Formula	Symmetry	Theory	Result
ZrSi2O6	C2/c	r2SCAN shifted to the HSE06 gap	direct optical absorption onset E$_{onset}$ at 1 μm⁻¹ 6.88 eV; computed excess of the optical onset over the energy gap 0.09 eV; direct optical absorption onset E$_{onset}$ at 10 μm⁻¹ 6.93 eV; coefficient of direct absorption for 589 nm light 0.00 per μm; maximum theoretical PV efficiency for a 0.5-micrometer-thick absorber (direct absorption only) 0.0 %
B$_4$MoV$_3$	#25	DFT-r2SCAN	reflectivity (450 nm) 46 %; reflectivity (550 nm) 52 %; reflectivity (633 nm) 57 %; reflectivity (650 nm) 58 %
In$_2$Mg$_5$Sr	#71	DFT-r2SCAN	computed electronic band gap 0.00 eV
Ba$_2$HfTe$_4$	#11	r2SCAN+rVV10 shifted to the HSE06 gap	index of refraction at 589 nm for light polarized 3° from the c-axis 2.84; refractive index at 589 nm nearly normal to the bc plane 2.89; index of refraction for b-polarized light (589 nm) 2.97
TlMgMnCl6	P-3	r2SCAN+U+rVV10	magnitude of the Mn spin magnetic moment with spin-orbit coupling 4.39 μ_B
As$_2$CaHK$_3$O$_8$	#12	DFT-r2SCAN	principal component of the electric field gradient at the calcium site -0.60 ×10²¹ V/m²; EFG asymmetry parameter η at the Ca site 0.08; Ca quadrupolar coupling magnitude 0.591 MHz; highest ν$_{NQR}$(Ca) 0.127 MHz; principal component of the electric field gradient at the hydrogen site -0.32 ×10²¹ V/m²; EFG asymmetry parameter η at the H site 0.80
BiInSn$_4$	#12	DFT-r2SCAN	unscreened plasma frequency 8.44 eV; Fermi velocity v$_F$ (rms) 12.5 ×10⁵ m/s; ρ·λ 9.04 ×10⁻¹⁶ Ω m²; lowest plasma frequency ω$_p$ 7.24 eV; ω$_p$,max 8.99 eV; ρ$_{0λ}$ along the best axis 7.91 ×10⁻¹⁶ Ω m²
HfMnAs	P21/m	DFT-r2SCAN	formation energy -0.76 eV atom⁻¹